Calculations on Zn₂Cd₂La₄Sb₃PO₄ (Fmm2) with HSE yield a calculated band gap of 1.1 eV.
Calculations on a neutral V-on-P antisite (9-fold site) in VNiP (P-62m) (27-atom cell) with PBEsol+DMFT yield a largest lasting moment of a d shell in the paramagnet of 0.598 μB and a largest instantaneous moment of a d shell of 1.967 μB.
With HISS, we obtain for the (010) ordered Hf₀.₅Zr₀.₅Ge surface (Pmc2₁) (t_film = 10.7 Å) a work function of 3.9 eV.
Calculations on the (100) AlRu₂La₂ surface (Immm) (t_film = 4.0 Å) with r²SCAN yield a work function of 2.8 eV.
With PET-OMat-S (machine-learned potential), we obtain for the (110) Al₃NiRu₂ surface (P4/mmm) (t_film = 8.4 Å) a surface energy of 2.0 J/m2.
Calculations on the (010) InAgMg₂S₄ surface (Cm) (t_film = 10.1 Å) with GGA-PBEsol yield a surface energy of 0.5 J/m2.
With HSE, we obtain for SnAgCl₃ (R3̄) a formation energy of -0.8 eV/atom.
Calculations on the (10-10) surface of Y3Ir2NiAl3 (P-62m) (12.0 Å film) with HSE (remark: doubtful: it includes the strain energy of another functional's geometry) yield a surface energy of 1.6 J/m2.
Calculations on a neutral H interstitial in MnCoNi6 (C2/m) (32-atom cell) with GGA-PBEsol yield a density of states within about 0.4 eV of the Fermi level of 1.299 states/eV per atom, a spin polarisation near the Fermi level of -36.24 %, a net spin moment of the cell of 33.18 μB and a largest spin moment on one atom of 3.041 μB.
Calculations on the (001) surface of In3Se2S2 (C2/m) (19.9 Å film) with GGA-PBEsol yield a density of states within about 0.2 eV of the Fermi level of 0.207 states/eV per atom.
With MACE-MPA-0 (machine-learned potential), we obtain for a neutral chromium vacancy in HfCrCN (Cm) (pure-element reservoirs, 32-atom supercell) a formation energy of 2.1 eV.
Calculations on In substituting for Al in HfTi2Al4 (I4/mmm) (1 in 16) with r²SCAN yield a density of states within about 0.4 eV of the Fermi level of 0.667 states/eV per atom.
With r²SCAN+D3(BJ)-ATM, we obtain for a neutral cadmium vacancy in CdCaPH (P6₃mc) (cell size N_atoms = 32) (remark: doubtful: the moment doesn't fit the electron count, so bands are partly filled on this k-mesh) a net spin moment of the cell of 1.452 μB and a largest spin moment on one atom of 0.277 μB.
With GGA-PBEsol, we obtain for Pd substituting for Ni (next to 2 Co, 3 Ni and 6 Si) in Co3Ni3Si4 (Pmm2) (1 in 12) a substitution energy of 0.2 eV.
With HSE, we obtain for a neutral La vacancy in La2Rh2Au (Cmmm) (25-atom cell) a density of states within about 0.4 eV of the Fermi level of 0.404 states/eV per atom.
Calculations on a neutral native phosphorus interstitial in CuNiSr₂P₂ (P6̄m2) (cell size N_atoms = 24) with vdW-DF-cx yield a density of states within about 0.4 eV of the Fermi level of 0.309 states/eV per atom.
Calculations on the (110) surface of TiFe2Al (Fm-3m) (4.1 Å film) with PBEsol+DMFT yield a largest lasting moment of a d shell in the paramagnet of 0.839 μB, a largest instantaneous moment of a d shell of 1.897 μB and a mass enhancement of the quasiparticles of 2.087.
Calculations on tantalum on the yttrium site in YMg₂ (I4₁/amd) (1/8 substitution) with r²SCAN yield a substitution energy of 1.9 eV.
Calculations on a neutral gallium vacancy (site 3 of 4) in Al₂Ga₄N₅P (Cm) (pure-element reservoirs, 36-atom supercell) with GGA-PBEsol yield a formation energy of 4.4 eV.
Calculations on the (112̄0) BeNaSb surface (P6₃/mmc) (t_film = 4.1 Å) with SevenNet-l3i5+D3(BJ) (machine-learned potential) yield a surface energy of 0.9 J/m2.
With HSE, we obtain for a neutral native boron interstitial in HfSc₂B₆ (P6/mmm) (pure-element reservoirs, 27-atom supercell) (remark: doubtful: it includes the strain energy of another functional's geometry) a formation energy of 4.2 eV.
With HSE, we obtain for the (11-20) surface of NaTbS2 (R-3m) (7.9 Å film) a calculated band gap of 3.2 eV.
Calculations on a (010) slab of AgLa₂Si (slab thickness of about 9 Å, indexed in the ordered cell, Ag atoms nearest the surface replaced with Cu) with HISS+SOC yield a work function of 2.8 eV.
With GGA-PBEsol, we obtain for yttrium on the zirconium site in zirconium disulfide (ZrS₂) (P6₃mc) (1/8 substitution) (remark: doubtful: it includes the strain energy of another functional's geometry) a substitution energy of 0.5 eV.